Computed values

Formula & System & Method & Remark & Greatest force pulling the departing fragment back [eV/Å] & Rise of the departing fragment at the greatest force [Å] \\
\hline
fluorinated α-Al₂O₃(0001) with 15.3 bridging F per nm² & recoil ejection of AlF from the surface, kick along the outward normal to the group AlF as a whole with ligands that it shared with its neighbours, which has 3 Al-O, 2 Al-F and 1 F-Al bonds to the surface and whose Al lies 0.84 Å below the highest atom, 1.37 nm² cell at 0 K, one trajectory after a recoil of 7.416 eV, the departing fragment being the kicked atoms with any ligands that hung on them, less any that have broken away & r2SCAN molecular dynamics & may be off, as the trajectory didn't conserve energy well & 5.86 & 0.42 \\
H-terminated Si(111) (one H per surface Si) after addition of 5.2 HCl per nm² & recoil ejection of SiCl3 from the surface, kick along the outward normal to the group SiCl3 as a whole, which has 1 Si-Si bond to the surface and whose Si lies 1.72 Å below the highest atom, 1.15 nm² cell at 0 K, one trajectory after a recoil of 6.102 eV, the departing fragment being the kicked atoms with any ligands that hung on them, less any that have broken away & r2SCAN molecular dynamics & - & 1.98 & 1.88 \\
aminated monoclinic HfO2(001), with 3.8 bridging NH2 and 3.8 bridging OH per nm², then modified (NH2 replaced by Cl: 3.8 per nm²) & recoil ejection of HfCl from the surface, kick along the outward normal to the group HfCl as a whole with ligands that it shared with its neighbours, which has 5 Hf-O and 1 Cl-Hf bonds to the surface and whose Hf lies 2.26 Å below the highest atom, 1.06 nm² cell at 0 K, one trajectory after a recoil of 14.53 eV, the departing fragment being the kicked atoms with any ligands that hung on them, less any that have broken away & r2SCAN molecular dynamics & may be off, as the trajectory didn't conserve energy well & 6.06 & 0.82 \\
initially bare Ge(100), with buckled dimers (p(2×2)), then modified (added O: 3.1 per nm²) & recoil ejection of Ge from the surface, kick along the outward normal to the Ge atom, which has 1 Ge-Ge and 3 Ge-O bonds to the surface and is outermost, 1.28 nm² cell at 0 K, one trajectory after a recoil of 4.322 eV, the departing fragment being the kicked atoms with any ligands that hung on them, less any that have broken away & r2SCAN molecular dynamics & may be off, as the trajectory didn't conserve energy well & 3.05 & 0.62 \\